Simulation summary

formula	symmetry	case	method	remark	result
C26H10F4S4	No. 14	at 0.5 GPa	RS-DDH	-	calculated smallest direct gap 3.455 eV
cesium rubidium calcium antimonide (CsRbCa2Sb2)	No. 99	-	DFT (r2SCAN)	doubtful	mean electron effective mass 0.65 m_e